Relaxed structures from a DFT study of C on Sb's site at the Sb core of the 30° Shockley partial in AlSb (F-43m)

They can include metastable forms and reference structures, such as a clean host or a free molecule. Learned potentials proposed many of the starting structures, and made any amorphous part.

The defect in the dipole's cell (Al288CSb287), relaxed in r2SCAN:
576
Lattice="23.3494 -21.4254 1.0394 22.1577 21.4254 -0.9375 0 0 17.4789" pbc="T T T"
Sb 13.613 10.245 -0.4
Al 16.155 11.128 -0.264
Al 31.35 11.251 -0.332
Sb 18.713 6.652 -0.212
Sb 26.327 6.69 -0.179
Al 21.243 7.546 -0.177
Al 28.845 7.601 -0.238
Sb 21.225 10.225 -0.193
Sb 28.84 10.284 -0.244
Al 23.752 11.115 -0.188
Sb 16.186 13.813 -0.236
Sb 23.757 13.792 -0.15
Al 18.727 14.699 -0.161
Al 26.278 14.681 -0.183
Sb 23.872 3.111 -0.09
Al 18.759 3.968 -0.138
Al 26.388 4.012 -0.117
Sb 18.805 17.378 -0.066
Sb 26.329 17.354 -0.098
Al 23.991 0.436 0.041
Al 21.349 18.281 -0.043
Sb 14.036 -0.677 0.143
Al 16.474 0.358 0.051
Al 29.264 -3.118 0.254
Sb 31.912 -7.563 0.422
Sb 34.466 -3.908 0.417
Al 13.55 -3.433 0.358
Al 34.445 -6.615 0.524
Al 11.682 -6.198 0.505
C 11.675 -4.189 0.494
Sb 9.259 -7.503 0.636
Al 6.693 -3.2 0.766
Al 37.028 -3.063 0.909
Sb 6.71 -0.498 0.933
Al 4.274 0.473 1.044
Sb 44.906 -0.461 1.165
Al 42.406 0.45 1.234
Sb 4.624 3.131 1.316
Sb 37.196 -0.401 1.372
Al 7.203 3.975 1.388
Sb 7.248 6.664 1.494
Al 37.576 4.099 1.614
Sb 37.613 6.763 1.656
Al 9.794 7.538 1.701
Sb 12.438 3.047 1.826
Sb 35.072 3.264 1.811
Al 32.588 7.646 1.801
Sb 32.569 10.307 1.825
Al 12.345 11.168 1.761
Sb 14.909 6.668 1.866
Sb 30.097 6.693 1.936
Sb 17.43 10.241 1.933
Al 27.543 11.125 1.944
Sb 10.479 -0.792 1.981
Al 14.957 3.986 1.952
Al 30.158 4.015 2.003
Sb 22.524 6.668 2.015
Al 17.442 7.559 1.958
Al 25.047 7.559 2.004
Sb 25.022 10.232 1.99
Al 19.963 11.126 1.989
Sb 19.983 13.807 2.028
Sb 27.54 13.792 1.979
Al 22.513 14.696 2.044
Al 10.71 -3.501 2.142
Sb 32.741 -0.451 2.12
Sb 20.062 3.103 2.068
Sb 27.652 3.112 2.07
Al 22.586 3.993 2.08
Sb 22.581 17.374 2.139
Al 25.112 18.273 2.109
Sb 25.295 -0.458 2.22
Al 12.815 0.412 2.229
Al 20.208 0.433 2.241
Al 27.807 0.437 2.181
Sb 17.698 -0.462 2.289
Sb 20.404 -18.294 2.394
Al 22.927 -17.39 2.354
Sb 22.994 -14.714 2.442
Al 22.98 -6.688 2.449
Sb 15.229 -4.035 2.422
Sb 22.908 -4.014 2.374
Al 17.756 -3.136 2.359
Al 25.434 -3.131 2.381
Al 17.97 -13.793 2.505
Al 25.525 -13.826 2.451
Sb 17.971 -11.124 2.533
Sb 25.547 -11.148 2.484
Al 28.082 -10.265 2.531
Al 20.489 -10.243 2.485
Sb 20.46 -7.571 2.465
Sb 28.072 -7.585 2.501
Sb 30.561 -4.011 2.481
Al 33.09 -3.076 2.533
Al 12.901 -10.169 2.626
Sb 12.85 -7.486 2.601
Al 15.386 -6.692 2.562
Al 30.605 -6.69 2.582
Al 35.054 0.724 2.622
Sb 33.168 -11.187 2.69
Sb 35.718 -7.557 2.741
Al 7.893 -6.736 2.803
Sb 8.084 -4.089 2.821
Al 38.267 -6.7 2.978
Al 8.21 0.377 2.992
Sb 38.331 -4.018 3.071
Al 40.896 -3.141 3.166
Sb 3.089 -0.467 3.232
Al 0.599 0.456 3.299
Sb 41.153 -0.468 3.4
Al 38.654 0.41 3.51
Sb 8.525 3.028 3.551
Sb 38.801 3.114 3.75
Al 36.352 7.668 3.845
Al 11.085 3.894 3.941
Sb 11.078 6.603 3.915
Al 33.868 4.194 4.003
Sb 33.826 6.834 3.993
Al 13.61 7.545 4.027
Sb 13.614 10.244 3.971
Al 31.311 11.159 4.032
Al 28.832 7.574 4.127
Sb 28.801 10.244 4.122
Al 16.153 11.134 4.107
Sb 16.177 13.821 4.138
Sb 16.25 3.105 4.18
Sb 31.426 3.114 4.176
Al 18.783 3.995 4.236
Al 26.38 3.997 4.248
Sb 18.723 6.673 4.159
Sb 26.318 6.672 4.186
Al 21.254 7.56 4.193
Sb 21.237 10.238 4.174
Al 23.765 11.129 4.178
Sb 23.783 13.808 4.215
Al 18.719 14.7 4.215
Al 26.31 14.701 4.176
Sb 26.423 17.379 4.236
Al 31.518 0.416 4.328
Sb 23.867 3.105 4.274
Sb 18.785 17.38 4.318
Al 21.326 18.28 4.334
Sb 21.517 -0.458 4.413
Sb 29.017 -0.459 4.411
Al 16.388 0.438 4.449
Al 24.024 0.432 4.395
Sb 24.173 -18.29 4.535
Al 26.715 -17.393 4.546
Sb 19.077 -4.014 4.548
Al 21.604 -3.132 4.536
Al 19.147 -17.392 4.593
Sb 26.786 -14.715 4.64
Al 21.732 -13.819 4.634
Sb 24.253 -7.578 4.643
Al 19.189 -6.684 4.648
Sb 26.72 -4.023 4.588
Al 29.249 -3.123 4.63
Sb 13.869 -0.49 4.556
Sb 19.212 -14.712 4.675
Al 29.33 -13.837 4.705
Sb 29.363 -11.15 4.728
Sb 21.748 -11.141 4.668
Al 24.273 -10.255 4.664
Al 16.707 -10.242 4.727
Sb 16.682 -7.579 4.718
Al 26.783 -6.699 4.671
Sb 11.572 -3.999 4.732
Al 14.084 -3.171 4.67
Sb 14.181 -11.091 4.787
Al 31.902 -10.256 4.849
Sb 31.917 -7.559 4.791
Sb 34.485 -3.905 4.782
Al 11.645 -6.676 4.854
Al 34.452 -6.613 4.891
Sb 9.14 -7.605 4.989
Al 6.827 -3.183 5.057
Sb 6.993 -0.493 5.235
Al 35.112 0.725 5.239
Al 37.071 -3.095 5.26
Al 4.467 0.442 5.366
Sb 44.826 -0.461 5.56
Al 42.328 0.454 5.642
Sb 37.431 -0.466 5.721
Sb 4.654 3.117 5.672
Al 7.218 3.978 5.727
Sb 7.257 6.667 5.846
Al 37.598 4.109 5.946
Sb 37.615 6.775 6.013
Sb 35.113 3.243 6.133
Al 9.801 7.541 6.062
Al 12.347 11.172 6.13
Sb 12.404 3.04 6.22
Sb 14.9 6.662 6.243
Al 32.578 7.639 6.207
Sb 32.564 10.294 6.21
Al 14.945 3.976 6.333
Al 30.145 4.011 6.342
Sb 30.086 6.686 6.307
Al 17.439 7.558 6.328
Sb 17.431 10.24 6.3
Al 27.535 11.112 6.318
Sb 20.078 3.113 6.437
Sb 27.64 3.107 6.44
Sb 22.528 6.672 6.383
Al 25.049 7.556 6.371
Sb 25.016 10.229 6.361
Al 19.967 11.126 6.356
Sb 19.993 13.806 6.392
Sb 27.528 13.781 6.355
Al 22.525 14.699 6.406
Al 25.15 18.28 6.444
Sb 32.957 -0.39 6.473
Al 22.599 3.997 6.45
Sb 22.611 17.377 6.486
Sb 17.752 -0.458 6.596
Sb 25.26 -0.464 6.61
Al 20.25 0.442 6.578
Al 27.762 0.433 6.582
Al 22.913 -17.387 6.728
Sb 22.891 -4.015 6.739
Al 25.42 -3.136 6.749
Sb 20.386 -18.291 6.769
Sb 22.987 -14.71 6.814
Al 25.517 -13.817 6.822
Sb 20.456 -7.567 6.838
Al 22.977 -6.689 6.821
Sb 15.366 -4.039 6.847
Sb 30.583 -3.989 6.846
Al 17.861 -3.131 6.758
Al 12.672 0.416 6.799
Al 17.974 -13.793 6.873
Sb 17.968 -11.125 6.906
Sb 25.547 -11.138 6.853
Al 28.083 -10.256 6.902
Al 20.486 -10.241 6.855
Sb 28.08 -7.574 6.87
Al 15.42 -6.709 6.909
Al 30.616 -6.674 6.949
Al 33.118 -3.041 6.89
Al 12.931 -10.271 7.007
Sb 12.916 -7.616 7
Sb 33.171 -11.185 7.057
Sb 35.715 -7.553 7.114
Al 10.401 -3.294 7.11
Al 7.887 -6.772 7.203
Sb 7.891 -4.113 7.288
Al 38.262 -6.695 7.36
Sb 38.315 -4.011 7.47
Sb 3.141 -0.457 7.523
Al 8.021 0.472 7.549
Al 40.878 -3.128 7.553
Al 0.642 0.456 7.613
Sb 10.383 -0.685 7.801
Sb 41.057 -0.447 7.824
Sb 8.473 3.104 7.949
Al 38.549 0.493 7.969
Sb 38.777 3.174 8.135
Al 36.358 7.633 8.23
Al 11.064 3.919 8.327
Al 33.865 4.065 8.35
Sb 11.07 6.621 8.289
Sb 13.616 10.251 8.34
Sb 33.851 6.735 8.356
Al 13.607 7.554 8.4
Al 31.298 11.144 8.408
Sb 16.275 3.111 8.548
Sb 31.388 3.135 8.536
Sb 18.73 6.685 8.528
Al 28.824 7.558 8.501
Sb 21.234 10.241 8.547
Sb 28.793 10.229 8.495
Al 16.159 11.133 8.476
Sb 16.191 13.817 8.504
Al 31.601 0.472 8.617
Sb 23.867 3.104 8.65
Al 18.797 4.01 8.602
Al 26.382 3.996 8.623
Sb 26.309 6.669 8.56
Al 21.259 7.564 8.563
Al 23.76 11.125 8.551
Sb 23.768 13.802 8.588
Al 18.733 14.702 8.579
Al 26.292 14.688 8.554
Sb 26.332 17.364 8.636
Sb 29.091 -0.452 8.746
Sb 18.821 17.382 8.673
Al 21.372 18.281 8.698
Sb 21.48 -0.454 8.801
Al 23.992 0.431 8.781
Al 16.569 0.452 8.791
Sb 24.184 -18.291 8.892
Al 26.724 -17.394 8.899
Al 21.631 -3.127 8.926
Sb 14.116 -0.492 8.88
Al 19.143 -17.384 8.973
Sb 19.207 -14.706 9.05
Sb 26.79 -14.716 8.998
Al 21.729 -13.814 9.007
Sb 21.746 -11.136 9.038
Al 24.273 -10.252 9.036
Sb 24.256 -7.574 9.013
Al 19.188 -6.686 9.027
Al 26.787 -6.693 9.04
Sb 19.117 -4.012 8.962
Sb 26.719 -4.016 8.956
Al 14.136 -3.175 9.049
Al 29.254 -3.12 8.993
Al 29.335 -13.845 9.066
Sb 29.364 -11.156 9.094
Al 16.703 -10.249 9.104
Sb 16.675 -7.579 9.097
Sb 14.184 -11.125 9.199
Al 31.902 -10.259 9.217
Sb 31.912 -7.562 9.161
Al 11.688 -6.853 9.239
Sb 11.7 -4.223 9.238
Sb 34.465 -3.907 9.156
Al 34.445 -6.614 9.264
Sb 9.141 -7.629 9.376
Al 6.681 -3.153 9.498
Al 37.028 -3.061 9.648
Sb 6.715 -0.461 9.667
Al 4.266 0.479 9.78
Sb 44.911 -0.46 9.904
Al 42.409 0.451 9.973
Sb 37.196 -0.399 10.111
Sb 4.617 3.138 10.054
Al 7.187 4.005 10.128
Sb 7.243 6.686 10.233
Al 37.573 4.107 10.361
Sb 37.606 6.774 10.414
Al 9.796 7.543 10.442
Al 32.585 7.629 10.546
Al 12.347 11.17 10.501
Sb 12.442 3.066 10.569
Sb 35.071 3.267 10.553
Sb 14.912 6.68 10.609
Sb 32.567 10.286 10.572
Sb 10.448 -0.691 10.737
Al 14.967 4 10.696
Al 30.156 4.006 10.746
Sb 30.093 6.681 10.679
Al 17.448 7.568 10.7
Al 25.047 7.557 10.746
Sb 17.434 10.248 10.675
Sb 25.016 10.231 10.733
Al 19.969 11.132 10.73
Al 27.536 11.116 10.69
Sb 27.533 13.786 10.724
Sb 20.071 3.112 10.811
Sb 27.649 3.106 10.812
Al 22.593 3.996 10.823
Sb 22.525 6.671 10.757
Sb 19.99 13.812 10.768
Al 22.522 14.7 10.786
Sb 32.74 -0.449 10.86
Al 27.805 0.433 10.923
Sb 22.606 17.377 10.885
Al 25.145 18.275 10.871
Sb 17.721 -0.454 11.038
Sb 25.292 -0.461 10.963
Al 12.825 0.438 11.004
Al 20.226 0.441 10.987
Sb 20.404 -18.293 11.132
Al 22.927 -17.389 11.092
Sb 22.899 -4.013 11.13
Al 25.428 -3.134 11.127
Sb 22.994 -14.713 11.18
Al 17.967 -13.793 11.25
Al 25.524 -13.825 11.19
Sb 25.546 -11.147 11.221
Al 20.485 -10.241 11.229
Sb 20.46 -7.568 11.213
Sb 28.07 -7.586 11.24
Al 22.981 -6.687 11.192
Sb 30.558 -4.011 11.219
Al 17.857 -3.128 11.154
Sb 17.967 -11.124 11.283
Al 28.082 -10.266 11.269
Al 15.415 -6.704 11.294
Al 30.603 -6.689 11.321
Sb 15.36 -4.032 11.257
Al 33.087 -3.075 11.272
Sb 33.169 -11.183 11.43
Al 12.931 -10.267 11.42
Al 10.433 -3.297 11.427
Al 35.054 0.726 11.363
Sb 12.913 -7.609 11.456
Sb 35.719 -7.555 11.48
Al 7.891 -6.761 11.585
Sb 7.913 -4.099 11.639
Al 38.27 -6.699 11.717
Al 8.182 0.445 11.741
Sb 38.335 -4.017 11.807
Al 40.902 -3.141 11.902
Sb 3.098 -0.464 11.977
Al 0.603 0.455 12.04
Sb 41.155 -0.468 12.139
Al 38.656 0.41 12.249
Sb 8.508 3.075 12.296
Sb 38.802 3.113 12.491
Al 36.352 7.67 12.622
Al 11.084 3.898 12.691
Al 33.869 4.194 12.748
Sb 11.077 6.607 12.658
Sb 33.827 6.835 12.742
Sb 13.614 10.245 12.712
Al 13.61 7.546 12.772
Al 16.153 11.135 12.849
Al 31.312 11.158 12.777
Sb 16.248 3.102 12.922
Sb 31.426 3.114 12.92
Sb 18.722 6.672 12.901
Sb 26.318 6.672 12.929
Al 21.253 7.559 12.935
Al 28.832 7.574 12.868
Sb 21.236 10.238 12.917
Sb 28.802 10.244 12.865
Al 23.765 11.128 12.924
Sb 16.178 13.822 12.878
Al 26.311 14.7 12.929
Sb 23.867 3.104 13.018
Al 18.781 3.993 12.977
Al 26.38 3.997 12.991
Sb 23.783 13.808 12.959
Al 18.72 14.7 12.954
Sb 26.428 17.379 13.029
Al 24.025 0.432 13.14
Al 31.519 0.416 13.07
Sb 18.788 17.38 13.055
Al 21.33 18.279 13.073
Sb 21.518 -0.459 13.164
Sb 29.017 -0.459 13.153
Al 16.383 0.433 13.19
Sb 24.173 -18.291 13.274
Al 19.148 -17.392 13.333
Al 26.713 -17.39 13.289
Sb 26.721 -4.024 13.331
Al 21.609 -3.132 13.31
Sb 13.864 -0.496 13.313
Sb 19.213 -14.713 13.416
Sb 26.786 -14.713 13.38
Al 21.733 -13.819 13.374
Sb 21.748 -11.141 13.408
Al 24.274 -10.256 13.404
Sb 24.254 -7.579 13.385
Al 19.19 -6.685 13.4
Al 26.785 -6.7 13.412
Sb 19.083 -4.014 13.367
Al 14.074 -3.178 13.449
Al 29.249 -3.123 13.371
Al 29.329 -13.835 13.452
Sb 29.363 -11.149 13.47
Al 16.705 -10.236 13.479
Sb 16.681 -7.572 13.472
Sb 31.917 -7.558 13.53
Sb 34.485 -3.905 13.519
Sb 14.183 -11.089 13.612
Al 31.903 -10.255 13.589
Al 11.645 -6.667 13.638
Al 34.452 -6.613 13.63
Sb 9.142 -7.606 13.76
Sb 11.569 -3.988 13.772
Al 6.828 -3.171 13.917
Al 37.071 -3.096 13.996
Sb 6.995 -0.484 13.982
Al 35.113 0.723 13.979
Al 4.467 0.444 14.117
Sb 44.83 -0.462 14.3
Al 42.33 0.453 14.381
Sb 4.651 3.119 14.415
Sb 37.431 -0.468 14.459
Al 7.214 3.978 14.489
Sb 7.256 6.667 14.596
Al 37.602 4.101 14.692
Sb 37.623 6.764 14.769
Al 9.8 7.541 14.806
Sb 35.115 3.241 14.876
Al 12.345 11.171 14.87
Sb 12.393 3.012 14.962
Sb 14.894 6.647 14.984
Sb 30.092 6.699 15.05
Al 32.582 7.658 14.953
Sb 17.426 10.231 15.041
Sb 32.568 10.317 14.959
Al 14.929 3.956 15.077
Al 30.148 4.021 15.085
Sb 22.525 6.667 15.125
Al 17.431 7.547 15.07
Al 25.048 7.556 15.114
Sb 25.02 10.228 15.104
Al 19.961 11.12 15.098
Al 27.54 11.117 15.064
Sb 19.987 13.801 15.132
Sb 27.53 13.783 15.103
Al 22.518 14.695 15.148
Sb 32.958 -0.39 15.214
Sb 20.067 3.102 15.179
Sb 27.644 3.113 15.182
Al 22.59 3.992 15.193
Sb 22.595 17.374 15.235
Al 25.128 18.278 15.207
Sb 17.729 -0.473 15.341
Al 20.23 0.43 15.323
Al 27.765 0.438 15.324
Sb 25.264 -0.462 15.353
Sb 20.389 -18.293 15.508
Al 22.915 -17.389 15.468
Sb 22.905 -4.017 15.496
Al 17.756 -3.144 15.547
Al 25.43 -3.134 15.496
Sb 22.99 -14.712 15.553
Al 17.976 -13.79 15.615
Al 25.519 -13.818 15.563
Sb 25.549 -11.14 15.593
Al 28.085 -10.257 15.644
Al 20.49 -10.243 15.598
Sb 20.458 -7.57 15.586
Sb 28.082 -7.575 15.611
Al 15.387 -6.682 15.644
Al 22.978 -6.691 15.565
Sb 30.587 -3.989 15.585
Al 33.121 -3.042 15.629
Al 12.654 0.383 15.572
Sb 17.972 -11.122 15.652
Al 30.618 -6.674 15.689
Sb 15.225 -4.024 15.702
Sb 33.169 -11.185 15.797
Al 12.903 -10.164 15.803
Sb 35.714 -7.554 15.853
Sb 12.859 -7.483 15.857
Al 7.883 -6.757 15.983
Al 38.261 -6.696 16.099
Sb 8.023 -4.109 16.098
Sb 38.313 -4.012 16.207
Al 40.875 -3.131 16.288
Sb 3.139 -0.46 16.269
Al 8.048 0.41 16.305
Al 10.65 -3.497 16.392
Al 0.641 0.456 16.356
Sb 10.399 -0.784 16.561
Sb 41.059 -0.451 16.562
Al 38.551 0.484 16.708
Sb 8.485 3.059 16.688
Sb 38.783 3.161 16.875
Sb 11.067 6.613 17.029
Al 36.355 7.649 16.968
Al 11.063 3.908 17.067
Al 33.867 4.07 17.089
Sb 33.852 6.741 17.095
Al 13.604 7.547 17.139
Sb 16.233 3.042 17.288
Sb 31.391 3.14 17.275
Al 31.604 0.475 17.357
Sb 21.477 -0.453 17.54
Sb 29.095 -0.449 17.486
Sb 24.183 -18.291 17.634
Al 26.725 -17.396 17.644
Al 19.146 -17.386 17.712
Sb 26.791 -14.718 17.74
Al 21.733 -13.817 17.746
Sb 19.097 -4.015 17.699
Sb 26.732 -4.016 17.696
Al 21.615 -3.126 17.664
Sb 19.213 -14.709 17.788
Al 29.336 -13.848 17.815
Sb 29.364 -11.159 17.838
Sb 21.752 -11.14 17.778
Al 24.278 -10.254 17.776
Al 16.7 -10.23 17.842
Sb 16.654 -7.563 17.834
Sb 24.261 -7.577 17.753
Al 19.171 -6.689 17.766
Al 26.791 -6.693 17.78
Sb 14.181 -11.104 17.938
Al 31.902 -10.26 17.958
